aluminium tetraoxycarbide (Cmc21), +1.5% uniaxial strain along [001] by PBEsol+D3 → computed minimum direct band gap 3.888 eV
NaBeSb (P63/mmc) by DFT (PBEsol) → computed minimum direct band gap 1.552 eV
RbNaZrF6 (P312) by PBE0+SOC → computed minimum direct band gap 10.08 eV
Pb2CdSe3 (P-3m1) by PBEsol0 → computed minimum direct band gap 1.349 eV